BiVAs₂Cl₂ (space group No. 187); r2SCAN+rVV10; near-Fermi-level density of states (DOS, window half-width ≈ 0.2 eV): 0.673 states/eV per atom; spin polarization around the Fermi energy: 52.73 %; maximum local spin moment: 0.902 μB
Bi (space group No. 129), at 3 GPa; r2SCAN meta-GGA; near-Fermi-level density of states (DOS, window half-width ≈ 0.2 eV): 0.532 states/eV per atom; mean carrier speed at the Fermi energy: 14.31 10⁵ m/s
Ru₃Ni (space group No. 47), at 5 GPa; rev-vdW-DF2; near-Fermi-level density of states (DOS, window half-width ≈ 0.2 eV): 1.221 states/eV per atom; mean carrier speed at the Fermi energy: 3.756 10⁵ m/s
fcc Sn, +2.4% uniaxial strain along [111]; r2SCAN meta-GGA; near-Fermi-level density of states (DOS, window half-width ≈ 0.2 eV): 0.498 states/eV per atom; mean carrier speed at the Fermi energy: 15.88 10⁵ m/s
Ru2CoNiAl4 (space group Cmmm), -3% biaxial strain in the (001) plane; r2SCAN meta-GGA; near-Fermi-level density of states (DOS, window half-width ≈ 0.2 eV): 0.456 states/eV per atom; E_strain: 27.14 meV per atom; mean in-plane normal stress in the tension-positive convention: -11.58 GPa
Fe₃RhN (space group No. 221), -1.6% biaxial strain in the (111) plane; DFT-LDA; near-Fermi-level density of states (DOS, window half-width ≈ 0.2 eV): 1.298 states/eV per atom; spin polarization around the Fermi energy: -4.96 %; maximum local spin moment: 1.716 μB; E_strain: 7.076 meV per atom; mean in-plane normal stress in the tension-positive convention: -6.482 GPa
TiNbN₂ (space group No. 123), +1% uniaxial strain along [110], other dimensions held; r2SCAN meta-GGA; near-Fermi-level density of states (DOS, window half-width ≈ 0.2 eV): 0.447 states/eV per atom; mean carrier speed at the Fermi energy: 8.145 10⁵ m/s
Cr₄ZnSiC₂ (space group No. 187), +1.6% biaxial strain in the (0001) plane, other dimensions held; DFT (PBE); near-Fermi-level density of states (DOS, window half-width ≈ 0.2 eV): 0.721 states/eV per atom